{"formula": "In3SnO6", "sg": "R3", "xc": "DFT-r2SCAN", "width of the transparency window above the lowest plasmon [eV]": 3.08, "width of the hyperbolic energy window [eV]": 0.00, "C*": 21, "CIE L*": 15, "CIELAB a*": 10, "b* color value (+ yellow, − blue)": -19}
{"formula": "ordered Sc0.5Al9.5N9", "sg": "P3m1, trigonal", "xc": "DFT-r2SCAN", "width of the transparency window above the lowest plasmon [eV]": 0.00, "width of the hyperbolic energy window [eV]": 0.52, "C*": 8, "CIE L*": 46, "CIELAB a*": -1, "b* color value (+ yellow, − blue)": 8}